Simulation summary

| compound | space group | theory | remark | result |
|---|---|---|---|---|
| cubic TbHg(100) covered by cubic ScS(100) | - | r2SCAN+rVV10 | - | work of separation 2.15 J/m²; shortest distance across 2.66 Å; contact potential -0.661 eV |
| Im-3m Mo(100) on Pm-3m BaZrO3(100) | - | r2SCAN+rVV10 with HSE06 band edges | this method failed a lab check: a barrier's change between two metals on one substrate | electron barrier 0.936 eV; hole barrier 3.74 eV |
| cubic ZnS(110) covered by orthorhombic YFeO$_{3}$(100) | - | r2SCAN+rVV10 | - | work of separation 1.19 J/m²; shortest distance across 2.00 Å; interface dipole -1.20 eV |
| Cr$_{3}$Si contact to GaP(110) | - | r2SCAN | - | interface energy 2.00 J/m² |
| InSe(0001) (P6$_{3}$/mmc) covered by trigonal HfS$_{2}$(0001), coincidence cell 2 | - | r2SCAN+rVV10 | - | work of separation 0.232 J/m²; shortest distance across 3.43 Å; interface dipole 0.0636 eV |
| cubic MgSe$_{2}$(100) deposited on orthorhombic GeF$_{2}$(011) | - | r2SCAN+rVV10 with HSE06 band edges | - | valence offset (film less substrate) 1.49 eV; conduction offset (film less substrate) -0.982 eV |
| trigonal GeO$_{2}$(10$\bar{1}$1) covered by TiO$_{2}$(100) (P4$_{2}$/mnm) | - | r2SCAN+rVV10 | - | shortest distance across 1.77 Å |
| Ga contact to SiGe(110) | - | r2SCAN | - | interface energy 0.810 J/m² |
| orthorhombic AlGaN$_{2}$(010) [wurtzite (10-10)] covered by orthorhombic TiSi(210) | - | r2SCAN+rVV10 | - | shortest distance across 1.83 Å; interface dipole 0.101 eV |
| Tl2SrO4 | Pnma | HSE06 | - | theoretical band gap 1.2 eV |
| V$_{4}$N(01$\bar{1}$1) slab | P3$_{1}$21, trigonal | r2SCAN | - | work function 4.2 eV |
| R-3m CdCl2(0001) on P63/mmc InGaO3(0001) | - | r2SCAN+rVV10 with HSE06 band edges | - | valence offset (film less substrate) -0.916 eV; conduction offset (film less substrate) 0.649 eV |
| Ti$_{10}$Sn$_{2}$N$_{5}$ | I4/mmm, tetragonal | r2SCAN | - | density 5.83 g/cm³; energy above competing phases 50 meV/atom; cohesive energy 5.86 eV/atom; states at Fermi level 0.62 per eV per atom |
| hexagonal Cd(10$\bar{1}$0) covered by cubic HfC(100), coincidence cell 4 | - | r2SCAN+rVV10 | - | work of separation 1.44 J/m²; shortest distance across 2.29 Å; contact potential 0.107 eV |
| tetragonal Ba$_{2}$ZrS$_{4}$(101) covered by hexagonal BN(0001) | - | r2SCAN+rVV10 | - | work of separation 0.321 J/m²; shortest distance across 3.07 Å; interface dipole -0.240 eV |
| tetragonal ZrO$_{2}$(101) deposited on trigonal Tm$_{2}$O$_{2}$S(0001) | - | r2SCAN+rVV10 with HSE06 band edges | 4f levels left out | valence offset (film less substrate) -1.18 eV; conduction offset (film less substrate) 0.385 eV |